bare (110) face of In₀.₅Ga₀.₅As, Si atom (in H2ISi; bonded to 2 H and I, and to As of the surface) of reacted SiH2I2 (split into H2ISi (on As) and I (on In)), coverage 0.69 per nm² by r2SCAN+rVV10 (remark: the alloy is an ordered stand-in; other products may be lower) -> d_Si-H 1.48 Å, d_Si-I 2.50 Å, Si–As(surf) bond length 2.33 Å, height along the surface normal, measured from the adsorbate-free slab's topmost heavy atom 1.3 Å
dried amorphous SiO2, with strained, exposed Si and 1.4 free OH per nm², surface Si atom (bonded to H and 3 O; 1.4 Å below the adsorbate-free surface's top heavy atom) beside reacted SiH3(NMe2) (split into C2H8NSi (on O) and H (on Si)), coverage 0.69 per nm² by r2SCAN+rVV10 (remark: one small patch, and a learned potential made the glass; the surface is metastable, as it has a lower form; other products may be lower) -> d_Si-H 1.47 Å, minimum Si–O bond length 1.62 Å, d_max(Si–O) 1.64 Å
ruthenium (0001) bearing a complete H adlayer in the fcc positions, Si atom (bonded to 2 H and 2 N, and to 3 Ru of the surface) of intact adsorbed SiH2(NEt2)2, coverage 0.63 per nm² by r2SCAN+rVV10 (remark: at best metastable, as a reacted form is lower) -> d_Si-H 1.70 Å, minimum Si–N bond length 1.72 Å, d_max(Si–N) 1.77 Å, shortest Si–Ru bond length to the surface 2.39 Å, longest Si–Ru bond length to the surface 2.96 Å, height along the surface normal, measured from the adsorbate-free slab's topmost heavy atom 2.2 Å